Calculated properties

Ir4Ge5 [P-4c2], (100) surface, ending in half a plane of Ge over Ge and Ge, from the bulk band edges | HSE | electron affinity 4.18 eV
NiAs-type TiAs, neutral Ti vacancy, Ti-rich | r²SCAN | formation energy 2.36 eV